rock-salt YAs (space group Fm-3m) | vdW-DF2 | largest normal-mode wavenumber at the simulation cell's Brillouin-zone center: 178.5 cm-1
CsMgAgS2 (space group Cmme), +3% biaxial strain in the (010) plane | PET-OMAD-S+D3(BJ) (machine-learned potential) | lowest Γ-point phonon frequency excluding acoustic modes (imaginary reported as negative): 32.83 cm-1